{"compound": "the reaction Mo(CH2CHCHCH2)3(g) + 2 H2(g) → Mo(s) + CH2CHCHCH2(g) + 4 C2H4(g)", "method": "ωB97M-V with measured sublimation enthalpies", "remark": "this method missed its lab check", "reaction enthalpy at 298 K [eV]": -0.95}